Simulation summary

crystal  case  method  remark  result
polar orthorhombic (Pca21) Hf0.5Zr0.5O2 with Sc on 12.5% of the cation sites and compensating vacancies on 3.12% of the O sites  (111) film at -2% biaxial strain, one quasi-random Hf14Zr14Sc4O62 cell  PBEsol  not checked against measurements; the polar phase is strongly distorted  lattice constant a 5.153 Å; lattice constant b 5.020 Å; lattice constant c 5.059 Å
Cl-transfer step from adsorbed SiHCl2 to the Ni(111) surface, SiHCl2* → SiHCl* + Cl*  -  rev-vdW-DF2  -  Si-Cl distance in the transition state (breaking bond) 2.37 Å; magnitude of the transition state's imaginary frequency (rigid slab) 68 cm-1; net Bader charge on the adsorbate in the transition state -0.06 e; zero-point correction to the forward barrier -0.01 eV
bare Mo(110) slab  reaction GaCl3 → GaCl2* + Cl* at a full inhibitor layer of butanethiol (bound by BuSH → C4H9S* + ½ H2; 5.9 per nm²), A = 1.54 nm², P = 10 Pa  transition-state theory on optB88-vdW//r2SCAN+rVV10  not checked against measurements; from a constrained structure, not a true saddle; other bonds change too; the inhibitors move aside, over an unknown barrier; the top may be a constrained point on the way into the layer; with estimated vibrations  log10 of the rate constant of the reaction from the adsorbed state in s⁻¹ (250 °C) -4.3
gaseous As(tBu)Cl  name: (tert-butyl)chloroarsenic  ωB97M-V//ωB97X-D3(BJ)  not checked against measurements  adiabatic electron affinity 1.37 eV